Simulation summary

Zn2HgMg3S6 (P1) (P1 ordered phase, 50% dissimilar pairs) was studied in HSE06 hybrid DFT (remark: doubtful: it includes the strain energy of another functional's geometry), where its E − E(Cm order, 33% unlike pairs) equals -1.191 meV atom⁻¹.